Simulation summary

r2SCAN+D4 run on SrCu2O2 (strontium copper oxide) [I41/amd, No. 141] finished: lowest optical phonon frequency at Γ (imaginary shown as negative) = 56.07 cm^-1, direction-averaged optical dielectric constant = 5.588, n∞ (orientational average) = 2.364, birefringence n∥ − n⊥ relative to the optic axis = -0.071
r²SCAN run on Sr2OI2 [Ibam, No. 72], (100) in-plane biaxial strain of -1% finished: lowest optical phonon frequency at Γ (imaginary shown as negative) = 41.23 cm^-1, direction-averaged optical dielectric constant = 3.649, n∞ (orientational average) = 1.910
PBEsol run on Ba-Sr-Cd compound BaSr2Cd [I4/mmm, No. 139] finished: lowest optical phonon frequency at Γ (imaginary shown as negative) = 41.57 cm^-1
PET-MAD-S 1.6 (machine-learned potential) run on Zr2Se (zirconium selenide) [P63/mmc, No. 194], (11-20) in-plane biaxial strain of +0.5% finished: lowest optical phonon frequency at Γ (imaginary shown as negative) = 66.45 cm^-1
LDA run on HfNb3CN3 [Pm-3m, No. 221] finished: lowest optical phonon frequency at Γ (imaginary shown as negative) = 132.1 cm^-1
PBEsol run on HgTe (mercury telluride) [F-43m, No. 216], under uniaxial strain of +2% in the [111] direction finished: lowest optical phonon frequency at Γ (imaginary shown as negative) = 105.3 cm^-1
r²SCAN run on chalcopyrite CuAlSe2 [I-42d, No. 122], under uniaxial strain of +1.5% in the [110] direction finished: lowest optical phonon frequency at Γ (imaginary shown as negative) = 63.66 cm^-1
PBEsol run on NaIn2GaI4 (sodium indium gallium iodide) [P2/m, No. 10], under uniaxial strain of +1.5% in the [001] direction finished: lowest optical phonon frequency at Γ (imaginary shown as negative) = 21.50 cm^-1
PBEsol run on BaSrZnAs2 (barium strontium zinc arsenide) [Cmc21, No. 36] finished: lowest optical phonon frequency at Γ (imaginary shown as negative) = 59.45 cm^-1, mean phonon thermal conductivity κph at a temperature of 300 K = 1.653 W m-1 K-1, mean phonon thermal conductivity κph at 300 K, excluding phonon-isotope scattering = 1.658 W m-1 K-1
PBEsol run on chalcopyrite CuGaSe2, under uniaxial strain of -1.6% in the [100] direction finished: lowest optical phonon frequency at Γ (imaginary shown as negative) = 62.96 cm^-1
PET-MAD-S 1.6 (machine-learned potential) run on ordered Cd0.8Zn0.2S0.2Te0.8 [R3m, No. 160], (11-20) in-plane biaxial strain of -1.5% finished: lowest optical phonon frequency at Γ (imaginary shown as negative) = 18.74 cm^-1
HSEsol run on Sc3RuAg2 [P4/mmm], +2% uniaxial strain along [001] finished: lowest optical phonon frequency at Γ (imaginary shown as negative) = 78.10 cm^-1
PET-OMAD-S (machine-learned potential) run on Co-Ni-Cu-Sn compound Co2NiCu3Sn6 [R-3, No. 148], pressure: 16 GPa finished: lowest optical phonon frequency at Γ (imaginary shown as negative) = 81.65 cm^-1
r²SCAN run on LaNbO4 (lanthanum niobium oxide) [I41/a, No. 88], (001) in-plane biaxial strain of -0.8% finished: lowest optical phonon frequency at Γ (imaginary shown as negative) = 81.54 cm^-1, direction-averaged optical dielectric constant = 4.338, n∞ (orientational average) = 2.083, birefringence n∥ − n⊥ relative to the optic axis = -0.044; vs observed: unstrained LaNbO4 (C2/c): refractive index 2.2 (at 589 nm, greatest principal value)
rVV10 run on Sb4O2S2TeSe [Cm, No. 8], under uniaxial strain of +1% in the [010] direction finished: lowest optical phonon frequency at Γ (imaginary shown as negative) = 19.72 cm^-1
HSE06 run on Mg-Y-Rh compound MgY2Rh2 [Immm, No. 71], pressure: 6 GPa finished: lowest optical phonon frequency at Γ (imaginary shown as negative) = 112.6 cm^-1